Simulation summary

Calculations on silicon monoselenide (Pnma) with r²SCAN+rVV10 yield a G-modulus of 18 GPa and a Young's modulus of 42 GPa.